First-principles data

Calculations on monoclinic ordered Sn0.25Ge0.5Si0.25 in Cm, No. 8 (-1.5% uniaxial strain along [100]) with GFN1-xTB (tight binding) yield a strain-induced change in total energy of 1.670 meV/atom and a longitudinal stress in uniaxial tension (+) or compression (−) of -1.366 GPa.

With DFT (PBEsol), we obtain for Ge3Hf3N8 in Pm a density of 7.278 g/cm^3, a mean nearest-neighbour distance of 1.901 Å, a lattice constant a of 7.999 Å, a b-axis length of 3.264 Å, a unit-cell parameter c of 8.500 Å and a β (conventional cell) of 117.2 deg.